Simulation summary

| crystal | space group | case | theory | remark | result | experiment |
|---|---|---|---|---|---|---|
| alpha-quartz O2Si | P3_221 | S_O–Ge_Si pair, charge -1, spin 1/2, about C1 symmetry, nucleus: S with 1 Si at 2.03 Å and 1 Ge at 2.39 Å, part of the defect, 2.39 Å from the atom with the most spin | PBEsol on HSE06 geometries | a lower, rearranged state exists | ³³S nuclear quadrupole coupling constant 20.0 MHz; Voronoi spin population of the atom 0.301 electrons | - |
| Zn4SeS3 | P-43m | vanadium (V, which isn't a vacancy) on Zn's site, an ordered alloy | r²SCAN with HSE06 band edges | this method missed its lab check | most positive stable charge 1 e; minimum stable charge state 0.00 e | - |
| Ni3Si | Pm-3m | diffusion of interstitial argon, in its equilibrium configuration Ar kicks out a host Si atom and occupies its site | DFT (r2SCAN) | not checked against measurements; the lowest interstitial has a host atom off its site, which may take a high barrier to reach; in the undisturbed crystal it would dissolve less, bind to vacancies more strongly and perhaps move faster; the small cell strains the interstitial, raising its energy; the small cell strains the saddle, raising its energy; reaching this path from the most stable site may cost more | migration barrier for 3D diffusion without ZPE correction 0.72 eV; ZPE-corrected migration barrier for 3D diffusion 0.71 eV | - |
| monoclinic O2Zr | P2_1/c | Sr_Zr–C_O pair, charge +1, spin 1/2, on the O site with 3 Zr at a mean 2.09 Å, about C1 symmetry, nucleus: O with 1 C at 1.35 Å, 2 Zr at 2.12 to 2.66 Å and 1 Sr at 2.34 Å, 1.35 Å from the atom with the most spin | hybrid DFT (HSE06) | this charge is never the stable one | site-projected net spin of p character (PAW sphere) 0.074 electrons | - |
| Sb on Ta's site in amorphous Cu50Ta50 | - | mean over sites | RPBE on r²SCAN geometries | not checked against measurements; a learned potential made the glass; only 2 sites gave a value; sites were chosen for an easy hop of the host's atom | vacancy binding energy, Eb, with a neighbouring Ta vacancy (positive if attractive) 0.32 eV; migration energy for exchange with a neighbouring Ta vacancy 0.33 eV | - |
| La-substituted polar orthorhombic HfO2 with La on 6.25% of cation sites and 1.56% of the O sites vacant to compensate it | - | epitaxial constraint: polar phase (111), biaxial strain -1%, orientation of lowest energy for this phase, 1 SQS, Hf30La2O63 | HSE06 on r²SCAN+rVV10 geometries | not checked against measurements | relative energy (polar Pca2_1 film = 0) 0.0 meV per formula unit | - |
| am-In2O3 | - | In atom (bonded to 6 O; 3.63 Å from the defect) at an O vacancy with one H 2.5 Å away (charge -1; as H on metal; the missing O was bonded to 3 In; the metals nearest to the vacant site are In at 1.7 Å, In at 2.0 Å, In at 2.5 Å, In at 3.3 Å and In at 4.0 Å) | DFT (r2SCAN) | such values missed their lab check, which had only other elements; a learned potential made the glass; it may ionize in a larger cell; metals trap two of the electrons, and in HSE06 such forms are almost never as stable as charge +1 | ¹¹⁵In quadrupole coupling C_Q (eQV_zz/h) -189 MHz; EFG tensor asymmetry 0.82 | - |
| CW2 | P-31m | diffusion of interstitial antimony | DFT (r2SCAN) | - | Bader charge on Sb at the saddle point -0.11 e; local magnetic moment on Sb in the transition state 0 μB; relaxation volume at the saddle point 25.1 Å3; nearest antimony-tungsten distance at the transition state 2.49 Å; nearest antimony-carbon distance at the transition state 2.58 Å | - |
| bare α-Al2O3(1-102) | - | ordered monolayer of the phosphonic acid C8H19O3P (R-PO(OH)2 → RPO3H* + H*, R = octyl, H* on a surface anion) | r²SCAN+rVV10 on rev-vdW-DF2 geometries | not checked against measurements; a small difference, which magnifies errors; at one density or more, protons moved, so the layer isn't quite the equation's product | incremental reaction energy per added molecule (2.74 → 4.11 nm⁻², negative if exothermic) -5.2 eV | - |
| adsorbate-free Rh (111) facet | - | C atom (in C8H13Pt; bonded to 3 H and Pt; C-Pt 2.05 Å) of the adsorbed product of the step Pt(MeCp)Me3 → Pt(MeCp)Me2* + Me*, adsorption density 1.01 nm⁻² | PBEsol ΔSCF on r²SCAN+rVV10 geometries | its lab check passed, but had no case like this; the product may have lower forms; a charge-transfer final state, so the main line may lie higher | C 1s core-level binding energy relative to EF (calibrated against one experimental peak) 283.42 eV | - |
| substitutional Ge on the Ru site in amorphous Ru72B28 | - | averaged over the different sites | DFT (r2SCAN) | not checked against measurements; a learned potential made the glass | substitution energy relative to bulk Ge and bulk Ru 0.05 eV | - |
| NbSi2 | P6222 | interstitial B, most stable site, B next to 4 Si and 4 Nb, B taken from α-rhombohedral B | PBEsol on rescaled r²SCAN geometries | not checked against measurements | heat of solution without zero-point correction 0.97 eV | - |
| In-Zn-O in the amorphous phase (In:Zn at. ratio 5:1) | - | Zn atom (bonded to 4 O; to 5 O without the defect; 2.22 Å from the defect) at an O vacancy (charge 0; the missing O was bonded to 2 In and 1 Zn; nearest metals In at 1.2 Å, In at 2.1 Å, Zn at 2.2 Å, Zn at 3.1 Å and In at 3.4 Å) | HSE06 on r²SCAN geometries | such values missed their lab check; a learned potential made the glass | ⁶⁷Zn C_Q 30.9 MHz | - |
| O vacancy in the interfacial region between Al2O3 and the Ga-terminated GaAs(001) substrate | - | 5.9 Å into the amorphous Al2O3 from interface 2, the lower cation-terminated (001) face of GaAs against Al2O3, at a site bonded to 3 Al | HISS | one site in one model; shallow levels aren't counted; includes a wider rearrangement of the stack; a lower structure may be missing | stable charge state across the GaAs band gap 2 e | - |
| wurtzite GaN | P6_3mc | Sc_Ga–As_N pair, charge +2, spin 1, about Cs symmetry, nucleus: As with 3 Ga at 2.39 to 2.41 Å and 1 Sc at 2.52 Å, part of the defect and with the most spin | r²SCAN on HSE06 geometries | the isotropic part lacks core polarization; in a test radical the isotropic part was over 25% off the all-electron value | ⁷⁵As isotropic hyperfine coupling constant a_iso -21.2 MHz; axial hyperfine interaction parameter b for ⁷⁵As (where A∥ = a + 2b) -73.8 MHz | - |
| aqueous-phase reaction SiH3-SiH3 + OH⁻ (Si–Si cleavage, Si cluster model) | - | etchant 1 mol dm⁻³, 1 additional explicit solvent water, associative mechanism | ωB97M-V/C-PCM//B3LYP-D4 | this method missed its lab check; with so few waters the barrier may be far off | Gibbs free energy barrier at 25 °C (largest rise from the reactants or any preceding minimum) 30.5 kJ mol⁻¹; log10 of the Eyring rate constant per bond (s⁻¹) at 25 °C and 1 M etchant 7.5 | - |
| HfZrO4 | Pc | F on O's site next to Y on Zr's site, polar orthorhombic phase, Hf and Zr in alternate (001) planes, charge +1, spin 1/2, on the O site with 1 Hf and 2 Zr at a mean 2.11 Å, about C1 symmetry, nucleus: Zr with 7 O at 1.99 to 2.27 Å, 3.11 Å from the atom with the most spin | PBEsol on HSE06 geometries | a lower, rearranged state exists; the isotropic part is numerically unsure by about 3 MHz; the isotropic part lacks core polarization | a_iso(⁹¹Zr) 2.03 MHz | - |
| A-type La2O3 | - | C_O, spin-polarized, total moment 0 μB at charge state +6 and 1 μB at charge state +5, not the lowest-energy structure but a metastable one at charge state +5 | HISS | it has rearranged away from the named sites; one charge is never the lowest (negative U); an unsure charge correction | offset ΔQ of the potential energy curve minima for charge states +6 and +5 6.94 amu^½ Å; ΔR_max between charge states +6 and +5 0.72 Å | - |
| O(2×1)/Mo(110) with threefold-hollow adsorption at θ_O = 0.5 | - | N atom (in C9H24HfN3; bonded to 2 C and Hf, and to Mo of the surface) of reacted Hf(NEtMe)4 (split into C9H24HfN3 (on Mo and O) and C3H8N (on Mo)), adsorption density 0.55 nm⁻² | RPBE ΔSCF on r²SCAN+rVV10 geometries | its lab check passed, but had no case like this; other products may be lower | N 1s core-level binding energy relative to EF (calibrated against one experimental peak) 398.13 eV | - |
| TiN | Fm-3m | (335) surface, unreconstructed, vicinal to Ti-ended (111), second lowest-energy edge termination in PBEsol at midway chemical potentials, whose least coordinated atom is Ti with 3 neighbours, with 0.33 more N atoms per period than the crystal and its terraces would have | r²SCAN+rVV10 on rescaled PBEsol geometries | not checked against measurements; run without spin, though a magnetic state lies lower | WF 4.24 eV | TiN (Fm-3m): work function 3.74 eV (approximate value) |
| H diffusion in fcc Ir along the Σ3 (111) symmetric tilt grain boundary with tilt axis [1-10] | - | - | DFT-PBEsol | the same calculation in r2SCAN missed its lab check | activation energy for diffusion along [1-10] (including any defect formation energy) 0.40 eV; activation energy for diffusion along [11-2] (including any defect formation energy) 0.40 eV; activation energy in the easiest direction minus the bulk value -0.03 eV; activation enthalpy of s·δ·Dgb relative to volume diffusion, lowest-energy direction -0.03 eV | - |
| Ga-Zn-O in the amorphous phase (Ga:Zn at. ratio 5:1) | - | 12 O atoms (those within 4 Å of the defect) at interstitial H (charge -1; as H on metal; nearest metals Zn at 1.6 Å, Ga at 1.8 Å, Ga at 2.7 Å, Ga at 2.8 Å and Ga at 2.8 Å) | DFT (r2SCAN) | not checked against measurements; a learned potential made the glass; usually not the lowest form at this charge; without the cell's charged background, about 0.2 eV higher per unit of positive charge | mean initial-state chemical shift in O 1s binding energy with respect to the same sites in the defect-free host -0.20 eV | - |
| AlN(0001) surface with three F atoms per four surface Al atoms | - | surface Al atom (bonded to 3 N and F; 1.8 Å below the adsorbate-free surface's top heavy atom; one of 2 alike) beside intact adsorbed PH3, adsorption density 1.00 nm⁻² | HSE06 ΔSCF on r²SCAN+rVV10 geometries | its lab check passed, but had no case like this; the slab has an unscreened polarization field; the slab's own field lowers the top's lines by roughly 0.55 eV against the substrate's; a bond of the surface opens | Al 2p3/2 chemical shift referenced to the substrate's own Al 2p3/2 line 0.94 eV | - |
| the aqueous equilibrium [Rh(H2O)6]³⁺ + C3H2O4²⁻ ⇌ [Rh(C3H2O4)(H2O)4]⁺ + 2 H2O | - | ligand, in any protonation state: malonate | PBE0-D3(BJ)/SMD//B3LYP-D4 with 12 explicit outer waters | the same calculation in ωB97M-V/SMD missed its lab check; the method's mean absolute error on like measurements is 3.3 log units | lg K for complex formation at 25 °C 16.1 | - |